Calculated properties

When TbTaO4 (space group C2/c) is calculated with r²SCAN, the centroid of the Tb-projected phonon DOS is 142 cm-1, the centroid of the Ta-projected phonon DOS is 186 cm-1 and the centroid of the O-projected phonon DOS is 459 cm-1.
We ran r²SCAN on EuIrAgH6 (space group F-43m) and found that its centroid of the Eu-projected phonon DOS is 101 cm-1, its centroid of the Ir-projected phonon DOS is 118 cm-1, its centroid of the Ag-projected phonon DOS is 51 cm-1 and its centroid of the H-projected phonon DOS is 1083 cm-1.
When Ba3CaSe4 (space group Cmmm) is calculated with r2SCAN+rVV10, the centroid of the Ba-projected phonon DOS is 91 cm-1, the centroid of the Ca-projected phonon DOS is 139 cm-1 and the centroid of the Se-projected phonon DOS is 112 cm-1.
When FeSbTe (space group P21/c) is calculated with r²SCAN, the centroid of the Fe-projected phonon DOS is 222 cm-1, the centroid of the Sb-projected phonon DOS is 131 cm-1 and the centroid of the Te-projected phonon DOS is 134 cm-1.
When V2CAs (space group P63/mmc) is calculated with r²SCAN, the centroid of the V-projected phonon DOS is 256 cm-1, the centroid of the C-projected phonon DOS is 584 cm-1 and the centroid of the As-projected phonon DOS is 201 cm-1.
When Gd3CuSiS7 (space group P63) is calculated with r²SCAN, the centroid of the Gd-projected phonon DOS is 101 cm-1, the centroid of the Cu-projected phonon DOS is 148 cm-1, the centroid of the Si-projected phonon DOS is 397 cm-1 and the centroid of the S-projected phonon DOS is 253 cm-1.
When trilithium tantalate (space group C2/m) is calculated with r²SCAN, the centroid of the Li-projected phonon DOS is 356 cm-1, the centroid of the Ta-projected phonon DOS is 170 cm-1 and the centroid of the O-projected phonon DOS is 446 cm-1.
When Pb2VO2F5 (space group P-1) is calculated with r²SCAN, the centroid of the Pb-projected phonon DOS is 74 cm-1, the centroid of the V-projected phonon DOS is 379 cm-1, the centroid of the O-projected phonon DOS is 416 cm-1 and the centroid of the F-projected phonon DOS is 256 cm-1.